First-principles data

AgSbSe2 (space group I41/amd) was studied in r2SCAN, where its unscreened Drude plasma frequency ħω_p equals 2.02 eV, its minimum principal-axis bare plasma energy ħω_p,min equals 0.70 eV, its lowest bulk plasmon energy equals 16.38 eV, its αs (opaque sample) equals 39 %, its luminous transmittance of a 10 nm thick film equals 20 % and its spectral extent of optical hyperbolicity equals 0.00 eV.